* MoN [Pnma, No. 62], point defect Cd(Mo), rich limits set by the pure elements or spontaneous vacancies, ignoring other compounds: r2SCAN meta-GGA (remark: not checked against measurements; the perfect host can distort, which makes this less sure) heat of solution of bulk cadmium at the Mo-rich limit 3.22 eV, heat of solution of bulk cadmium at the N-rich limit 2.19 eV
* aqueous cleavage of the Si-H bond of Si(OSiH3)2(SiH3)-H (a cluster model of silicon's native oxide) by HF with H3O⁺, 3 further explicit waters, etchant at 1 mol/L, its parts already together, associative path: PBE0-D3(BJ)/SMD//B3LYP-D4 (remark: this method missed its lab check) ΔG of the reactant complex vs. separated reactants (25 °C) 35.5 kJ/mol, G(TS1) − ΣG(isolated reactants) at 25 °C (Si–F bond formation and 2 H transfers) 71.8 kJ/mol, Gibbs free energy of the intermediate (adduct) relative to the separated reactants at 25 °C 66.1 kJ/mol, Gibbs free energy of TS2 (Si–H bond cleavage with H transfer) relative to the separated reactants at 25 °C 81.5 kJ/mol, relative free energy of the product complex (PC) at 25 °C, with the sum of the isolated reactants set to zero -69.6 kJ/mol
* β-Si3N4 (0001) surface without adsorbates, B atom (bonded to 4 H and B; 2.9 Å above the adsorbate-free surface's top heavy atom) of intact adsorbed B2H6, coverage 0.67 per nm²: r²SCAN+rVV10 (remark: the surface is metastable, as it has a lower form; at best metastable, as a reacted form is lower) shortest B-H bond distance 1.18 Å, maximum bond distance r_max(B–H) 1.33 Å, B–B bond length 1.72 Å
* HCOOH(ads) → HCOO(ads) + H(ads) on acetylacetonate-covered Rh(111) (1.3 ligands/nm²), 1.57 nm² cell, acac: acetylacetonate: RPBE//rev-vdW-DF2 activation barrier relative to the adsorbed reactant 0.32 eV, reverse activation energy relative to the separately adsorbed products 0.77 eV
* clean MgO(100) surface, recoil ejection of O from the surface, kick 50° from the outward normal at a random open azimuth to the O atom, which has 5 O-Mg bonds to the surface and is outermost, 1.41 nm² cell at 0 K, one trajectory after a recoil of 13.41 eV: r²SCAN molecular dynamics potential energy change at 55.8 fs 9.59 eV, potential energy change at 67.3 fs 10.14 eV
* interstitial O in amorphous In-Zn oxide (In:Zn = 1:3), at a site where it rests at charge 0 as a peroxide ion, with O bonded to Zn at 2.01 Å, Zn at 2.09 Å, In at 2.21 Å, and O bonded to Zn at 1.97 Å, In at 2.15 Å, Fermi level at the conduction band minimum, against ½O2: HSE06 hybrid DFT (remark: a learned potential made the glass; not checked against measurements, and a related check on crystals missed; a single hole may be bound too weakly; one site in one model) defect formation energy, q = -1 0.80 eV
* α-Al2O3 [R-3c], C on Al's site next to Ge on Al's site, charge -1, spin 1/2, about C3 symmetry, nucleus: C with 3 O at 1.41 Å and 1 Ge at 1.91 Å, part of the defect, 1.91 Å from the atom with the most spin: HSE06 hybrid DFT (remark: this charge is never the stable one) ¹³C hyperfine A-tensor eigenvalue closest to zero 22.4 MHz, principal ¹³C hyperfine coupling constant of intermediate magnitude 22.4 MHz, ¹³C hyperfine tensor eigenvalue with the largest absolute value 33.8 MHz, core-polarization contribution to the ¹³C isotropic hyperfine coupling constant -3.21 MHz
* hydroxylated α-cristobalite SiO2(101) (single silanols, 4.9 OH/nm²), Se atom (in C3H9ClSbSeSi; bonded to Si and Sb; accepting an H bond from O) of the adsorbed product of the step O-SbCl2* + Se(SiMe3)2 → O-SbCl(Se(SiMe3))* + SiMe3Cl (earlier: SbCl3 binds at O-H and loses Cl as HCl), coverage 0.61 per nm²: HSE06 ΔSCF on r²SCAN+rVV10 geometries (remark: not checked against measurements; the product may have lower forms; less sure, as electrons probably drifted into a level that the hole pulls down) core-level Se 3d5/2 binding-energy shift (relative to Se bonded to 2 Si in gaseous Se(SiMe3)2) 0.04 eV
* TiN [Fm-3m, No. 225], rhodium diffusion via vacancies, on Ti's site, paired with a vacancy of Ti: r2SCAN meta-GGA (remark: not checked against measurements) vacancy–solute binding energy, positive for attraction 0.18 eV
* gas-phase formation of Nb(OH)4F and HF from Nb(OH)3F2 and H2O by protonolysis: PW6B95-D3(BJ)//ωB97X-D3(BJ) (remark: the same calculation in ωB97M-V missed its lab check on transition metals' reaction enthalpies) H(products) − H(reactants) at 298 K 36.6 kJ/mol
* amorphous Ga-Zn-O with Ga:Zn = 2:1, Ga atom (bonded to 5 O at 1.84 to 2.00 Å), defect-free, quenched sample 4: r2SCAN meta-GGA (remark: such values missed their lab check; a learned potential made the glass) ⁷¹Ga NMR quadrupolar coupling parameter C_Q 4.9 MHz, η (EFG) 0.79
* diamond(100)-(2×1), with one H on each dimer atom, after replacing 4.0 H per nm² by Br, removal of one surface atom as CBr2(g), 1.01 nm² cell: RPBE//r²SCAN+rVV10 (remark: not checked against measurements; an upper bound) ΔE_rem (minimum over sites found, any ligands supplied by the surface) 8.19 eV
* c-In2O3, point defect Na(In), C2-symmetric In site, charge -2, no free-carrier scattering, 1e20 defects/cm³: PBEsol (partly with r²SCAN force constants) + T-matrix and Boltzmann transport (remark: the same calculation in r2SCAN missed its lab check on dopants that give free carriers; the change in the bonds probably reaches beyond the atoms calculated) lattice thermal conductivity at 300 K with defect scattering from the mass difference only 12.3 W/m-K
* SiH3Cl* → SiH3* + Cl* on the Ni-terminated (100) surface of δ-Ni2Si (b < a < c setting) with 2.9 PF3/nm² preadsorbed, 1.05 nm² cell: optB88-vdW//rev-vdW-DF2 (remark: the same calculation in rev-vdW-DF2 missed its lab check on clean surfaces' barriers; an adsorbed state may be short-lived; it may split as it lands; the barrier may be too high, as the path starts above the reactants' lowest state; the layer rearranges into a higher form than its reference, and a lower one may exist) activation barrier relative to the adsorbed reactant 0.66 eV
* HfO2 [Pca21, No. 29], C(O)–Sr(Hf) pair, in its lowest form at each charge: HSE06 hybrid DFT (remark: the supercell may bias an open shell's anisotropy; not checked against measurements) defect level E(0/-1) − E_v, hydrostatic strain with ΔV/V₀ = -1.5% 3.451 eV, thermodynamic transition level ε(0/-1) relative to the valence band maximum under -2% biaxial strain in the (001) plane 3.550 eV, (0/-1) charge transition level above the VBM at -1% strain under uniaxial stress along [100] 3.436 eV
* cubic AlSb, point defect Ge(Al), charge -1, Ge relaxed off the site, like an interstitial beside a vacancy: PBEsol (partly with r²SCAN force constants) + T-matrix (remark: not checked against measurements; the defect's scattering is probably a little low; a charged defect's resonance can depend on the cell's size; from a small supercell, whose images affect the defect strongly) lowest resonant phonon-scattering frequency, sharp or broad, from the scattering phase shifts 2.2 THz